Calculated properties

DFT-r2SCAN run on Ti substituting for Al at the coincidence interface of RuAl(110) with Ta-terminated WC-type TaN(0001), areal solute density 1/1.51 nm⁻², commensurate 6:10 surface cells, θ = 24.7°, ε(TaN) = 1.6%, -0.5% (remark: not checked against measurements; an idealized interface, with no sites tried inside the TaN; the host has moments that may be an artifact; the conductor would break within itself first) finished: fracture-surface segregation energy of a substitutional solute relative to bulk RuAl, solute on the RuAl side (negative if bound) = -0.07 eV